Computed values

Sc4InAl [P-6m2] (under +1.5% shear between [0001] and [1-100]) was studied in PET-MAD-S 1.6 (machine-learned potential), where its total energy per atom referenced to zero strain equals 0.572 meV atom⁻¹ and its τ equals 0.594 GPa.
Within r2SCAN+D3(BJ)-ATM, CaCuF6 [R-3] (+1.6% biaxial strain parallel to (0001), zero out-of-plane strain) is found to have a spin polarization near the Fermi level of 100 %, a maximum local spin moment of 0.656 μ_B, a total energy per atom referenced to zero strain of 1.387 meV atom⁻¹ and an avg. in-plane stress (+ = tension) of 0.850 GPa.
Rb4HClBr2 [P2/m] (-3% axial strain in the [001] direction) was studied in DFT-LDA, where its lowest optical-branch frequency at the BZ center (negative for an imaginary mode) equals 28.61 1/cm.
CdZn4SeTe4 [R3m] (biaxial ε_∥ = -1.2%, (10-10) plane) was studied in HSE06 hybrid DFT, where its lowest optical-branch frequency at the BZ center (negative for an imaginary mode) equals 26.48 1/cm.
ZrTaSi2 [P21/m] was studied in PET-OMat-S (machine-learned potential) (remark: without LO-TO splitting), where its highest optical phonon frequency at Γ equals 413 1/cm.
Within WC, NbCoRuSi2 [I-4m2] (remark: doubtful: it includes the strain energy of another functional's geometry) is found to have an enthalpy of formation of -0.48 eV atom⁻¹.
Within HISS, Ca2YGa3 [P4/mmm] is found to have a N(E) within ~0.2 eV of E_F of 0.369 states/eV per atom.
Experimentally, Nb3B2 (P4/mbm) has a band gap of 0 eV (metallic, no gap). Nb3B2 [P4/mbm] was studied in DFT (PBEsol), where its theoretical band gap equals 0.00 eV.